[PBE] Hg₃ZnCd₄Se₈ (space group No. 8): mixing enthalpy with respect to Pmn21 CdHgSe₂ and Pmn21 CdZnSe₂ = 4.240 meV atom⁻¹